With DFT-r2SCAN, we obtain for GdBa4SbO8 in No. 65 a distance to the convex hull of 0.0 meV/atom, an E_coh per atom of 5.55 eV/atom, a theoretical density of 6.55 g/cc and a SOC-corrected formation energy of -2.869 eV/atom.

With DFT-r2SCAN, we obtain for Ga2PdNiLa in No. 129 a Bader partial charge averaged over La sites of 1.57 e, a Bader partial charge averaged over Ni sites of -0.54 e, a Bader partial charge averaged over Pd sites of -1.09 e and a Bader partial charge averaged over Ga sites of 0.03 e.